We ran r²SCAN+rVV10 on a C atom (bonded to 3 H and C; one of 6 alike) of intact adsorbed 2,2,6,6-tetramethyl-3,5-heptanedione (enol) on hydroxylated monoclinic HfO2(-111), with 2.3 terminal OH and 2.3 bridging OH per nm² (coverage 0.57 per nm²) (remark: at best metastable, as a reacted form is lower) and found that its interatomic distance between bonded C and H atoms is 1.09 Å, its d_C-C is 1.54 Å and its vertical position with respect to the top non-H surface atom prior to adsorption is 2.1 Å.

We ran r²SCAN+rVV10 on a C atom (bonded to 3 H and N; one of 2 alike) of intact adsorbed HNMe2 on bare, unpassivated (110) GaAs (at a coverage of 0.74/nm²) and found that its interatomic distance between bonded C and H atoms is 1.09 Å, its interatomic distance between bonded C and N atoms is 1.48 Å and its vertical position with respect to the top non-H surface atom prior to adsorption is 2.1 Å.

When a C atom (bonded to 3 H and C; one of 3 alike) of intact adsorbed dicobalt hexacarbonyl tert-butylacetylene on pristine Rh(111) (at a coverage of 1.01/nm²) is calculated with r²SCAN+rVV10 (remark: partly dissociated, with a bond stretched by over 18%; at best metastable, as a reacted form is lower), the interatomic distance between bonded C and H atoms is 1.09 Å, the d_C-C is 1.54 Å and the vertical position with respect to the top non-H surface atom prior to adsorption is 4.1 Å.

When a C atom (bonded to 3 H and C; one of 6 alike) of intact adsorbed SiH2(NHtBu)2 on dried a-SiO2 slab with a free OH coverage of 1.4 nm⁻² and strained Si exposed at the surface (at a coverage of 0.69/nm²) is calculated with r²SCAN+rVV10 (remark: one small patch, and a learned potential made the glass; the surface is metastable, as it has a lower form), the interatomic distance between bonded C and H atoms is 1.09 Å, the d_C-C is 1.52 Å and the vertical position with respect to the top non-H surface atom prior to adsorption is 0.8 Å.

When a C atom (in a molecule with no bond to the surface; bonded to 2 H and 2 C) of intact adsorbed (2,4-dimethylpentadienyl)(ethylcyclopentadienyl)ruthenium on Al2O3 (amorphous, 7.2 surface OH per nm²) (at a coverage of 0.90/nm²) is calculated with r²SCAN+rVV10 (remark: one small patch, and a learned potential made the glass; the surface is metastable, as it has a lower form), the interatomic distance between bonded C and H atoms is 1.09 Å, the shortest C–C bond length is 1.49 Å, the length of the longest carbon–carbon bond is 1.53 Å and the vertical position with respect to the top non-H surface atom prior to adsorption is 1.1 Å.

When a C atom (bonded to H and 2 C) of intact adsorbed hexafluoroacetylacetone (enol) on non-crystalline Si2N2O with 1.7 NH2, 3.4 OH and 3.4 NH terminations per nm² (at a coverage of 0.85/nm²) is calculated with r²SCAN+rVV10 (remark: one small patch, and a learned potential made the glass; the surface is metastable, as it has a lower form; at best metastable, as a reacted form is lower), the interatomic distance between bonded C and H atoms is 1.08 Å, the shortest C–C bond length is 1.34 Å, the length of the longest carbon–carbon bond is 1.48 Å and the vertical position with respect to the top non-H surface atom prior to adsorption is 1.2 Å.

We ran r²SCAN+rVV10 on a C atom (bonded to H and 2 C, and to Cu of the surface; one of 2 alike) of intact adsorbed ScCp3 on bare Cu(111) (coverage 1.14 per nm²) (remark: partly dissociated, with a bond stretched by over 18%) and found that its interatomic distance between bonded C and H atoms is 1.08 Å, its shortest C–C bond length is 1.41 Å, its length of the longest carbon–carbon bond is 1.43 Å, its r(C_ads–Cu_surf) is 2.25 Å and its vertical position with respect to the top non-H surface atom prior to adsorption is 2.3 Å.